Simulation summary

Task: estimate the DD-PBE0 on HSE06 geometries result for the O<sub>N</sub>–Vac<sub>N</sub> complex in cubic boron nitride (charge +1, spin 1/2, about Cs symmetry, nucleus: B with 3 N at 1.54 to 1.61 Å and 1 B at 1.93 Å, 1.93 Å from the atom with the most spin) (remark: this charge is never the stable one).
Answer: isotropic hyperfine parameter a for ¹¹B 91.1 MHz, dipolar hyperfine coupling T of ¹¹B (A∥ = a<sub>iso</sub> + 2T) 14.9 MHz, C<sub>Q</sub>(¹¹B) 0.73 MHz and net unpaired spin inside the atomic Voronoi polyhedron 0.169 electrons